formula & system & functional & remark & position of the +2/+1 charge transition level relative to the valence-band maximum of 4H-SiC [eV] & +2/+1 transition level below the CBM of 4H-SiC [eV] & E$_t$ − E$_v$ (+2/+1), a-SiO$_2$ [eV] & (+2/+1) charge transition level below the CBM of amorphous SiO$_2$ [eV] & position of the +1/-1 charge transition level relative to the valence-band maximum of 4H-SiC [eV] & +1/-1 transition level below the CBM of 4H-SiC [eV] \\
\hline
vacancy on the Si site near the SiO$_2$-on-4H-SiC(1$\bar{1}$00) interface & 5.6 Å inside the 4H-SiC as measured from interface 2, site with 4 bonds to C & HSE06 & one site in one model; the defect moves or rebonds away from this site; this method missed its lab check & 1.28 & 1.85 & 3.77 & 3.70 & 2.07 & 1.07 \\